Computed values

Task: estimate the r2SCAN result for the (112) surface of CaCoPt4AuSn in P4/mmm (remark: on (112), O next to Au and Ca, H to Pt).
Answer: energy of dissociatively adsorbed H2O with adjacent fragments, using the r²SCAN functional -0.53 eV

Q: What does r2SCAN+U give for YBi2O4Cl in P4/mmm?
A: The crystal density is 7.52 g/cm3 and the energy above the convex hull of competing phases is -78 meV/atom.

Task: estimate the PBEsol result for Zr2Re7N14 in C2221.
Answer: crystal density 10.66 g/cm3, energy above the convex hull of competing phases -88 meV/atom and D(EF) 0.10 per eV per atom

Q: What does DD-r2SCANH with spin-orbit coupling give for pyrochlore La2Sn2O7?
A: The DD-r2SCANH minimum direct gap minus fundamental gap is 0.00 eV.

Task: estimate the r2SCAN result for MoNi4Cu2Tl in I-4m2.
Answer: net magnetization 0.00 μB/atom

Task: estimate the r2SCAN result for Y2NiSi3 in P6/mmm.
Answer: crystal density 4.81 g/cm3, energy above the convex hull of competing phases -20 meV/atom, E_coh per atom 5.38 eV per atom and D(EF) 0.37 per eV per atom

Q: What does PBE0 give for Ca16BiSi7O31F in Cm?
A: The calculated electronic band gap is 6.37 eV.

Task: estimate the HSE06 result for HfZrTeSe3 in C2/m.
Answer: enthalpy of formation -1.42 eV per atom